[r²SCAN+rVV10] hydroxylated (101) surface of α-cristobalite SiO₂, 4.9 OH nm⁻², all single silanols, reaction O-AlMeCl* + H2O → O-AlCl(OH)* + CH4 (co-reactant's ligand exchange; following O-H* + AlMe2Cl → O-AlMeCl* + CH4; the grafted Al is bonded to one O and one OH of the surface), 1.63 nm² supercell (remark: not checked against measurements): adsorption energy of the reactant before it reacts (negative values mean binding) = -1.13 eV, reaction energy ΔE, separated reactants → separated products = -1.49 eV, energy change from the separated reactants to the separated products, at the energetically preferred site found = -1.67 eV, reaction energy excluding product desorption (separated reactants to adsorbed products) = -1.65 eV, ΔE_des of the gaseous product = 0.16 eV
[r²SCAN+rVV10] otherwise H-covered Si(001)-2×1, reaction SiH3CH3(g) → SiH3* + CH3* (dissociative adsorption) at neighbouring atoms of two dimers in one row (bare Si and bare Si), 2.36 nm² cell (remark: not checked against measurements): adsorption energy of the reactant before it reacts (negative values mean binding) = -0.30 eV, reaction energy relative to the separated reactants = -2.49 eV